crystal & symmetry & system & method & remark & result \\
\hline
monoclinic In$_2$Ga$_2$BAs$_5$ & No. 8 & uniaxial [100] strain of +2% & DFT (r2SCAN) & - & strain-induced change in total energy 3.636 meV per atom; σ (uniaxial, tension positive) 2.577 GPa \\
rhombohedral Mg$_3$La$_4$Sn & No. 166 & - & DFT (r2SCAN) & - & mass density 4.971 g/cm3; average nearest-neighbor distance 3.383 Å; length of lattice vector a 5.604 Å; length of lattice vector c 27.53 Å; mean first-shell distance ⟨R⟩ for the La site 3.574 Å \\
tetragonal CuAuSn & No. 139 & +2% (001) biaxial strain & DFT-LDA & - & theoretical band gap E$_g$ 0.00 eV \\
trigonal Sc$_6$SeTe$_8$ & No. 156 & - & SevenNet-l3i5 (machine-learned potential) & doubtful: it includes the strain energy of another functional's geometry & heat of formation -1.24 eV per atom \\
monoclinic Ti$_2$Si$_2$O$_7$ & No. 12 & uniaxial [010] strain of +2.25% & MS-B86bl & - & density of states within about 0.4 eV of the Fermi energy 0.352 states/eV per atom; spin polarization around the Fermi energy 99.93 %; maximum spin magnetic moment on a single atom 0.912 μ_B \\
hexagonal IrCuAl$_6$ & No. 187 & - & PET-OMat-S (machine-learned potential) & - & Hill-averaged shear modulus G$_H$ 16.99 GPa; polycrystalline Young's modulus (Hill) 48.57 GPa; elastic stiffness constant C$_{11}$ 150.0 GPa; elastic stiffness constant C$_{12}$ 144.6 GPa; elastic stiffness constant C$_{13}$ 58.80 GPa; elastic stiffness constant C$_{33}$ 211.7 GPa \\
graţianite (MnBi$_2$S$_4$) & - & ferromagnetic (001) planes stacked antiferromagnetically & DFT (PBEsol) & - & net magnetic moment μ 0.00 μB per atom \\
In3AlNAs3 & P3m1 & - & DFT (PBEsol) & - & average volume per atom 23.4 Å3/atom \\
tetragonal BaSnZrTiO$_6$ & No. 99 & (001) in-plane biaxial strain of -2.25%, no out-of-plane cell relaxation & DFT (r2SCAN) & - & strain-induced change in total energy 16.32 meV per atom; direction-averaged in-plane stress σ$_{ip}$ (positive for tension) -8.258 GPa \\
tetragonal Ba$_4$CuAgIn$_2$O$_8$ & No. 139 & - & DFT (PBEsol) & - & average volume per atom 18.5 Å3/atom \\
orthorhombic MgSc$_2$SnN$_4$ & No. 25 & - & DFT (r2SCAN) & - & average volume per atom 13.3 Å3/atom \\
trigonal La$_2$Au$_6$Si & No. 164 & - & DFT (PBEsol) & - & density of states within about 0.2 eV of the Fermi energy 0.518 states/eV per atom; Hill-averaged shear modulus G$_H$ 20.56 GPa; polycrystalline Young's modulus (Hill) 58.13 GPa; elastic stiffness constant C$_{11}$ 130.6 GPa; elastic stiffness constant C$_{12}$ 89.72 GPa; elastic stiffness constant C$_{13}$ 109.1 GPa \\